one B atom on free-standing monolayer h-BN with a divacancy, at the top of the permeation barrier | r2SCAN+rVV10 (remark: changing places with one of the sheet's atoms may be far easier) | guest–midplane distance 0.24 Å | q_Bader(B) 1.55 e | magnetic moment in the PAW sphere of B 0.15 μB | smallest separation between the guest boron and any nitrogen atom of the host sheet 1.44 Å | maximum atomic displacement Δr_max within the membrane 0.38 Å | energy cost of deforming the sheet 1.10 eV
gas-phase ion-pair formation e⁻ + MoCl3(PMe3) → MoCl2(PMe3)⁺ + Cl⁻ + e⁻ | B2GP-PLYP-D3(BJ)//ωB97X-D3(BJ) (remark: not checked against measurements; a ground state's spin is unsure) | reaction threshold energy from thermochemistry at 0 K 6.93 eV
the aqueous cleavage of the Si-H bond of SiH2(SiH3)-H (a cluster model of silicon) by water, 3 further explicit waters, in pure water, direct path with no adduct | ωB97M-V/C-PCM//B3LYP-D4 (remark: this method missed its lab check; the change with temperature is unreliable) | lg(k/s⁻¹) per bond from Eyring theory in pure H2O at 80 °C -9.1 | lg(k/s⁻¹) per bond from Eyring theory in pure H2O at 160 °C -6.6
bixbyite yttrium(III) oxide, Ta in an interstitial position (Taᵢ) | HSE (remark: a lower state may be missing; an unsure finite-size correction; a charge may not be stable; this method missed its lab check on levels) | zero-phonon transition energy for hole capture by the q = +4 defect 2.88 eV | relaxation energy for hole capture in charge state +4 1.12 eV | mean phonon energy of the q → q + 1 hole-capture transition with q = +4 64 meV | lower bound on the Huang–Rhys factor S for hole capture in charge state +4 17.6 | ΔEb (classical, nonradiative hole capture, q = +4) 0.69 eV | peak emission energy Eem for hole capture at charge +4 (if radiative) 1.76 eV